Formula & Symmetry & System & Functional & Remark & Result \\
\hline
slab model of the orthorhombic Pca21 HfO$_2$ (101) surface (free-standing, 12 cation layers) & - & polar axis: c, supercell: 1×2, negative-to-positive face transfer: 1 O²⁻ per 73 Å² & r2SCAN+rVV10 & not checked against measurements & surface stress along the cell's 5.01 Å edge (positive if tensile) -1.67 N/m; surface stress perpendicular to the cell's 5.01 Å edge (positive if tensile) 4.20 N/m; magnitude of the shear surface stress along the cell's 5.01 Å edge 0.61 N/m \\
low quartz (SiO$_2$) & - & interstitial Fe, spin-polarized, total moment 4 μB at charge state +2 and 3 μB at charge state +1 & HISS & this method missed its lab check & transition level above valence band (+2/+1) 4.38 eV; transition level below conduction band (+2/+1) 4.59 eV \\
Ru(0001): CHCCHC* → 2 CHC* & - & - & r2SCAN+rVV10//rev-vdW-DF2 & not checked against measurements & reaction energy (each species adsorbed separately) -0.11 eV \\
amorphous In-Ga-Zn oxide (In:Ga:Zn = 5:1:6) & - & O atom (bonded to 3 In and 1 Zn at 2.00 to 2.26 Å), defect-free, quenched sample 4 & r2SCAN with semicore states & such values missed their lab check; a learned potential made the glass & quadrupole coupling C_Q of ¹⁷O -1.64 MHz \\
gas-phase reaction GeMe3(CH2Ph) → GeMe3 + CH2Ph & - & - & PBE0-D3(BJ) & - & bond dissociation enthalpy at 298 K 277.8 kJ/mol; reaction entropy at 298 K and 1 bar 184 J/(mol K) \\
amorphous mixed oxide of indium, gallium and zinc in the atomic proportions 1:3:6 & - & O atom (bonded to 1 Ga and 3 Zn; 2.75 Å from the defect) at interstitial H (charge -1; as a hydroxyl; nearest metals Ga at 2.4 Å, Zn at 2.5 Å, Zn at 2.6 Å, Zn at 2.7 Å and Ga at 2.9 Å) & r²SCAN & not checked against measurements; a learned potential made the glass; metals trap two of the electrons, and in HSE06 such forms are almost never as stable as charge +1; includes a lasting rearrangement of the glass; without the cell's charged background, about 0.2 eV higher per unit of positive charge; with the core hole its sign may differ & initial-state O 1s binding-energy shift (relative to its element's mean in the defect-free film) 0.31 eV; initial-state O 1s binding-energy shift (relative to the same atom without the defect) -0.24 eV \\
reaction SiCH3* + H* → CH4* + Si* on Si-terminated ZrSi2(021) (axes c < a < b) & - & - & harmonic transition-state theory on r2SCAN+rVV10//rev-vdW-DF2 & the same calculation in rev-vdW-DF2 missed its lab check on barriers & log10 of the forward rate constant in s⁻¹ (200 °C, per site at unit coverages) -13.9; log10 of the forward rate constant in s⁻¹ (300 °C, per site at unit coverages) -9.1; log10 of the forward rate constant in s⁻¹ (400 °C, per site at unit coverages) -5.8; log10 of the backward rate constant in s⁻¹ (300 °C, per site at unit coverages) -4.8 \\
β-Ga$_2$O$_3$ & C2/m, #12 & O-site vacancy, 3-coordinate O site, mean O–Ga bond length 1.91 Å, spin-only moments 0 μB (charge +2) and 1 μB (charge +1), charge +2 in a higher-lying local minimum & r²SCAN & one charge is never the lowest (negative U); such energies were too low in their lab check & vertical photoionization energy (electron release from charge +1) 2.55 eV \\